Al2GaHf (#123)
functional: PET-OMat-S (machine-learned potential)
formation energy: -0.4 eV per atom

C2Cl4S2 (#14)
functional: DFT (LDA)
remark: doubtful: it includes the strain energy of another functional's geometry
formation energy: -0.1 eV per atom

Ca3FeNb2O9 (P-3m1)
functional: DFT-PBEsol
density: 4.573 g/cm³
mean distance to the nearest neighbour: 2.107 Å
lattice constant a: 5.566 Å
lattice constant c: 6.847 Å
mean distance from the Ca site to its 12 nearest neighbours: 2.788 Å

CsS2Sb (#160)
functional: DFT-PBEsol
bulk modulus: 42 GPa

Mg3Pd6TiZr2 (#71)
functional: DFT (r2SCAN)
volume: 17 Å³ per atom

magnesium cyanamide (#166), (0001) in-plane biaxial strain of +0.75%
functional: DFT (r2SCAN)
calculated band gap: 4.3 eV

AlMgS4Sc (#74)
functional: DFT (LDA)
hole mass (harmonic mean over directions): 0.583 m_e

3R-TaSe2 (R3m), at 6 GPa
functional: vdW-DF-cx
remark: without LO-TO splitting
highest zone-center phonon: 261 cm⁻¹

In4Al2NAs5 (Pm)
functional: DFT-PBEsol
shear modulus (Hill average): 30.27 GPa
Young's modulus (Hill average): 78.97 GPa
Poisson's ratio (Hill average): 0.304
Vickers hardness (empirical estimate): 4.571 GPa
longitudinal speed of sound in a polycrystal: 4.536 km/s
transverse speed of sound in a polycrystal: 2.406 km/s

Se2Ta3 (#139)
functional: rVV10
volume: 20 Å³ per atom

MgCd7SSe7 (P3m1), -1.5% biaxial strain in the (0001) plane
functional: DD-PBE0
calculated band gap: 1.8 eV

Al2BaO9Sr2Zr (#164), biaxially strained by +1% in the (0001) plane, cell otherwise fixed
functional: r2SCAN+SOC
density of states within about 0.4 eV of the Fermi level: 0.622 states/eV per atom
energy relative to the unstrained cell: 2.865 meV/atom
mean in-plane stress, positive in tension: 3.628 GPa

Al2Ge (#194)
functional: r2SCAN+D3(BJ)
density of states within about 0.2 eV of the Fermi level: 0.176 states/eV per atom

CaIrLaNi (#38)
functional: PET-OMat-S (machine-learned potential)
volume: 23 Å³ per atom

Co3IrTa2 (#166)
functional: DFT (LDA)
remark: doubtful: it includes the strain energy of another functional's geometry
formation energy: -0.3 eV per atom

ScZrN2 (P4/mmm), -1% uniaxial strain along [110]
functional: LAK
volume: 12 Å³ per atom

Ag2HgSe3SiTe (#8), (001) in-plane biaxial strain of -0.75%
functional: DFT-PBEsol
remark: without LO-TO splitting
highest zone-center phonon: 395 cm⁻¹

NVW (#156)
functional: DFT (r2SCAN)
resistivity from phonons at 300 K (in the basal plane): 29.55 μΩ cm
resistivity from phonons at 300 K (along c): 23.12 μΩ cm
electron-phonon coupling constant λ: 1.161
electrons' mean free path at 300 K: 2.180 nm

Al2CS (#115), +6.75% [001]/[110] shear strain
functional: hybrid DFT (HSE06)
calculated smallest direct gap: 2.166 eV

AuHfSc2 (#123)
functional: WC
calculated band gap: 0.0 eV

BaMnWO6 (P312), +2% uniaxial strain along [11-20]
functional: HSEsol
calculated band gap: 3.6 eV

IrRh5Si4 (C2/m)
functional: DFT-PBEsol
longitudinal speed of sound in a polycrystal: 6.110 km/s
transverse speed of sound in a polycrystal: 3.190 km/s
elastic Debye temperature: 443.7 K

MoAl2 (Pmmn)
functional: DFT (r2SCAN)
density of states within about 0.2 eV of the Fermi level: 0.303 states/eV per atom
Drude plasma energy (mean over directions): 5.582 eV
resistivity times mean free path, ρλ (mean over directions): 13.36 10⁻¹⁶ Ω m²

AsKNaRb (#216)
functional: HSE12s
calculated band gap: 0.3 eV